{"formula": "triclinic V3W5Cu2", "sg": "No. 2", "xc": "DFT-r2SCAN", "remark": "the magnetic order is undecided", "site magnetic moment (max.) [μ_B]": 1.28}
{"formula": "NbCrCo2", "sg": "P3m1", "xc": "DFT-r2SCAN", "site magnetic moment (max.) [μ_B]": 3.03, "magnetic polarization J [T]": 0.50, "magnitude of the spin polarization at the Fermi level [%]": 41}
{"formula": "tetragonal ScV2Ge", "sg": "No. 99", "xc": "DFT-r2SCAN", "site magnetic moment (max.) [μ_B]": 1.84, "magnetic polarization J [T]": 0.15, "magnitude of the spin polarization at the Fermi level [%]": 72, "energy gain of the FM state over the most stable alternative spin configuration [meV per magnetic atom]": -74}
{"formula": "monoclinic Cu2SnO5", "sg": "No. 3", "xc": "r2SCAN+rVV10", "site magnetic moment (max.) [μ_B]": 0.81, "magnetic polarization J [T]": 0.00, "magnitude of the spin polarization at the Fermi level [%]": 0.00, "energy gain of the FM state over the most stable alternative spin configuration [meV per magnetic atom]": -55}